Computed values

C6H4AgN5 [P-1], (021) surface, ending in H over AgCNH2 / r2SCAN+rVV10 / specific surface energy 0.18 J/m²
Pd5SeZn [P4/mmm], (101) surface, terminated by half a plane of Pd, with Pd and Pd beneath / DFT (r2SCAN) / specific surface energy 1.25 J/m²
C20H12FeN8Pd [P-1], (110) surface, terminated by N (out of C2HN), with H, H, C2H (out of C2HN) and C beneath / r2SCAN+rVV10 / specific surface energy 0.36 J/m²
C2H7FeO8P [P21/c], (010) surface, H-terminated, with O beneath / r2SCAN+U+rVV10 / specific surface energy 0.47 J/m²
L21 MnRh2Sn, (111) surface, terminated by half a plane of Mn, with Rh beneath / DFT (r2SCAN) / specific surface energy 1.80 J/m²
TaW [Fd-3m], (111) surface, ending in Ta over W / DFT (r2SCAN) / specific surface energy 3.44 J/m²
rubidium vanadyl phosphate (RbVO(PO4)) [P212121], (001) surface, O-terminated, with 2 O beneath / r2SCAN+U / specific surface energy 0.73 J/m²
Al2F2O4Si [Pnma], (100) surface, terminated by half a plane of O2F4, with 2 Al beneath / DFT (r2SCAN) / specific surface energy 1.77 J/m²
P2SeY3 [P-3m1], (10-10) surface, terminated by Y (out of YP), with P (out of YP) and YSe beneath / DFT (r2SCAN) / specific surface energy 1.44 J/m²
C4H16I4N2O2Pb [P21/c], (001) surface, H-terminated, with HI beneath / r2SCAN+rVV10 / specific surface energy 0.19 J/m²
Ag2CrO6P [C2/m], (201) surface, Ag2O-terminated, with 3 O beneath / DFT (r2SCAN) / specific surface energy 0.30 J/m²
defect chalcopyrite CdGa2Te4 [I-4], (110) surface, ending in half a plane of CdGa over Te / r2SCAN+rVV10 / specific surface energy 0.69 J/m²
H3O8VY3 [P21/m], (10-1) surface, Y-terminated, with O3H2 beneath / r2SCAN+U / specific surface energy 0.89 J/m²
H7K2O9P3 [P-1], (010) surface, H-terminated, with KH beneath / DFT (r2SCAN) / specific surface energy 0.15 J/m²
NaCl-type calcium selenide, (210) surface, terminated by half a plane of CaSe, with CaSe beneath / r2SCAN+rVV10 / specific surface energy 0.86 J/m²
MgCr2O4 [Fd-3m], (110) surface, ending in half a plane of O over half a plane of Cr, half a plane of O and MgCrO2 / r2SCAN+U / specific surface energy 2.30 J/m²
tetragonal CsAuI3 perovskite [I4/mmm], (112) surface, ending in I over I and Cs2Au2I2 / r2SCAN+rVV10 / specific surface energy 0.20 J/m²
MnO8Sc2Te [Cmmm], (010) surface, terminated by 2 O, with MnSc2TeO4 beneath / r2SCAN+U / specific surface energy 0.73 J/m²
AuP3Pr2 [Pnma], (001) surface, PrP-terminated, with Au beneath / DFT (r2SCAN) / specific surface energy 0.96 J/m²
LaMnO6SrTa [Pc], (010) surface, O-terminated, with O beneath / r2SCAN+U / specific surface energy 1.16 J/m²
B6BiFeO18Sr6 [R-3], (31-42) surface, terminated by 2 O, with O beneath / r2SCAN+U / specific surface energy 1.14 J/m²
NiGa2O4 [P4122], (100) surface, ending in half a plane of O over half a plane of Ga2O2 and NiGa3O4 / r2SCAN+U / specific surface energy 1.73 J/m²
LaSn [Cmcm], (001) surface, ending in LaSn over LaSn / DFT (r2SCAN) / specific surface energy 0.80 J/m²
CaGeZn [P-6m2], (0001) surface, terminated by half a plane of Ca, with ZnGe beneath / DFT (r2SCAN) / specific surface energy 0.90 J/m²